First-principles data

When SrCr$_3$O$_4$ in Pm$\bar{3}$n is calculated with r²SCAN, the largest atomic moment is 3.05 μB and the magnetisation is 1.41 T.
We ran r2SCAN+rVV10 on Mn$_4$Fe(OH)$_{10}$F$_9$·2H$_2$O in P1 and found that its largest atomic moment is 3.89 μB, its magnetisation is 0.15 T and its lead of parallel spins over the best other order is -5 meV per magnetic atom.
We ran r²SCAN on LiFeIr3Al in Amm2 and found that its largest atomic moment is 3.21 μB, its magnetisation is 0.00 T, its size of the spin polarisation at Fermi level is 0.00 % and its lead of parallel spins over the best other order is -131 meV per magnetic atom.
We ran r2SCAN+rVV10 on Bi$_{31}$CmO$_{16}$Se$_{32}$ in P4mm and found that its largest atomic moment is 6.68 μB, its magnetisation is 0.04 T and its lead of parallel spins over the best other order is 1 meV per magnetic atom.
When V4O9 in C2/m is calculated with r2SCAN+U (remark: the magnetic order is undecided), the largest atomic moment is 0.68 μB, the magnetisation is 0.13 T and the lead of parallel spins over the best other order is -1 meV per magnetic atom.
When LiNi$_7$Mo$_8$O$_{32}$ in C2 is calculated with r²SCAN (remark: the magnetic order is undecided), the largest atomic moment is 1.61 μB, the magnetisation is 0.02 T, the size of the spin polarisation at Fermi level is 76 % and the lead of parallel spins over the best other order is -3 meV per magnetic atom.
We ran r²SCAN on Ti$_8$C$_7$ in P$\bar{3}$m1 (remark: the magnetic order is undecided) and found that its largest atomic moment is 0.26 μB, its magnetisation is 0.08 T, its size of the spin polarisation at Fermi level is 3 % and its lead of parallel spins over the best other order is 0.0 meV per magnetic atom.
We ran r²SCAN on La$_2$Co$_9$Si in Immm and found that its largest atomic moment is 1.85 μB, its magnetisation is 0.93 T, its size of the spin polarisation at Fermi level is 60 % and its lead of parallel spins over the best other order is 18 meV per magnetic atom.